Calculated properties

When a Mg dopant on a Hf site adjacent to a C dopant on an O site in monoclinic hafnium dioxide in P2₁/c (charge 0, spin 1, on the O site with 3 Hf at a mean 2.08 Å, about C1 symmetry, nucleus: Mg with 6 O at 1.99 to 2.31 Å and 1 C at 2.36 Å, part of the defect, 2.36 Å from the atom with the most spin) is calculated with DFT-HSE06 (remark: the ground state is unsure), the Voronoi spin population of the atom is 0.025 electrons, the PAW-sphere s spin population of the atom is -0.001 electrons, the p-projected spin magnetization within the atom's PAW sphere is 0.002 electrons and the atomic d spin population ρd (PAW sphere) is 0.003 electrons.
When the Rh interstitial in 4H-silicon carbide (4H polytype, charge +2, spin 1/2, about Cs symmetry, nucleus: Si with 4 C at 1.86 to 1.88 Å, 4.05 Å from the atom with the most spin) is calculated with DD-PBE0 on HSE06 geometries, the Voronoi spin population of the atom is 0.036 electrons.